Calculated properties

F-43m GaAs(100) on Cmcm BaZnOS(010) by r2SCAN+rVV10 -> work of separation W_sep 0.548 J/m^2, shortest distance across the interface 2.62 Å, interfacial dipole 0.546 eV
I4/mmm Sr₄As₂O(001) on top of Pm3̄m BaZrO₃(100) by r2SCAN+rVV10 -> work of separation W_sep 0.902 J/m^2, shortest distance across the interface 2.53 Å, interfacial dipole 0.648 eV
R3̄m Y₂C(101̄4) on top of Pnma ScAlO₃(100) by r2SCAN+rVV10 -> shortest distance across the interface 2.25 Å, interfacial dipole -0.193 eV
P6₃/mmc InSe(0001)/Cmcm KCuO₂(010) heterostructure by r2SCAN+rVV10 with HSE06 band edges -> valence band step from KCuO₂ to InSe -0.263 eV, conduction band step from KCuO₂ to InSe -2.08 eV
Fm3̄m TaC(100) on top of R3̄m NaHoS₂(101̄1) by r2SCAN+rVV10 with HSE06 band edges (remark: this method failed a lab check: a barrier's change between two metals on one substrate; 4f levels left out) -> Schottky barrier to the conduction band 0.645 eV, Schottky barrier to the valence band 2.47 eV
Al₃Ni/HfO₂ gate stack by r2SCAN (remark: a learned potential made the glass; this method failed a lab check: effective work function on HfO₂) -> effective work function 3.51 eV
Ag/Co interface by r2SCAN -> interfacial energy 1.13 J/m^2, ideal work of separation 2.19 J/m^2
Ta₂NiBe₁₆(0001) (R3m, rhombohedral), NM calculation by r2SCAN -> surface energy per unit area 2.6 J/m^2
interface of SiGe (Ge fraction 0.90625) with Zn₀.₃₇₅Mg₀.₆₂₅S₀.₅Se₀.₃₁₂₅Te₀.₁₈₇₅ grown on GaAs(110) by HSE06 + SOC (remark: this method failed a lab check: barrier for electrons) -> conduction band step from Si₀.₀₉₃₇₅Ge₀.₉₀₆₂₅ to Zn₀.₃₇₅Mg₀.₆₂₅S₀.₅Se₀.₃₁₂₅Te₀.₁₈₇₅ 0.273 eV
Fm3̄m Pt(111) on top of Pnma Sr₃SiO(100) by r2SCAN+rVV10 -> shortest distance across the interface 2.31 Å, interfacial dipole 3.73 eV
P-6m2 LiPd(10-10) on R-3m B(11-20) by r2SCAN+rVV10 with HSE06 band edges (remark: this method failed a lab check: a barrier's change between two metals on one substrate) -> Schottky barrier to the conduction band 2.02 eV, Schottky barrier to the valence band 0.0315 eV
Sn-ended SrSnO₃(010)/Ag(111) interface by r2SCAN+rVV10 -> interfacial separation 2.20 Å
interface of KTa₀.₂₅Nb₀.₇₅O₃ with BaTiO₃ grown on Ba₀.₅Pb₀.₅Hf₀.₂₅Sn₀.₇₅O₃(001) by a dielectric-dependent hybrid + SOC (remark: this method failed a lab check: barrier for electrons) -> conduction band step from KTa₀.₂₅Nb₀.₇₅O₃ to BaTiO₃ 0.282 eV
P63/mmc Hf(10-10) on Pm-3m YZn(110), fit 2 by r2SCAN+rVV10 -> work of separation W_sep 2.77 J/m^2, shortest distance across the interface 2.72 Å, work function of Hf minus that of YZn 0.161 eV
Pnma FeB(110) on top of Fm3̄m PbS(100) by r2SCAN+rVV10 (remark: this method failed a lab check: work of separation) -> work of separation W_sep 1.22 J/m^2
P3̄m1 PtSe₂(0001) on top of P2₁/c Ba₂Bi₂O₅(011) by r2SCAN+rVV10 (remark: this method failed a lab check: work of separation) -> work of separation W_sep 0.360 J/m^2
Pd(001) on W2C(111) (ζ-Fe2N structure) by r2SCAN+rVV10 -> work of separation W_sep 4.12 J/m^2, work of adhesion (capped at twice the metal surface energy) 4.12 J/m^2, wetting angle θ 14.9 °, interfacial separation 1.47 Å
Pna21 LiB3O5(210) on P63mc ZnO(11-20) by r2SCAN+rVV10 with HSE06 band edges -> valence band step from ZnO to LiB₃O₅ -1.67 eV, conduction band step from ZnO to LiB₃O₅ 4.23 eV
P6/mmm TaB₂(0001) on top of I4₁/a CaMoO₄(101) by r2SCAN+rVV10 -> shortest distance across the interface 1.94 Å, interfacial dipole 2.30 eV
P6̄m2 LiPd(0001) on top of P3₁21 GaPO₄(101̄2) by r2SCAN+rVV10 -> shortest distance across the interface 1.86 Å, interfacial dipole -1.58 eV
single-layer PdSe₂ contacted by NiSi₂(111) by r2SCAN+rVV10 with HSE06 band edges (remark: the sheet didn't stay whole; this method failed a lab check: a barrier's change between two contacts, against spectra) -> Schottky barrier to the conduction band 0.962 eV, Schottky barrier to the valence band 1.28 eV
P4₂/mnm MgF₂(100) on top of I4̄2d AgGaTe₂(110) by r2SCAN+rVV10 -> work of separation W_sep 0.301 J/m^2, shortest distance across the interface 2.18 Å, interfacial dipole 0.321 eV
Pm3̄m Sr₃BiN(100) on top of P2₁/c TaON(100) by r2SCAN+rVV10 -> work of separation W_sep 1.95 J/m^2, shortest distance across the interface 1.87 Å, interfacial dipole -3.88 eV
YOI on ZrS3 by r2SCAN+rVV10 -> interlayer binding energy 13.1 meV/Å^2, interlayer spacing 3.61 Å, interfacial dipole -0.0222 eV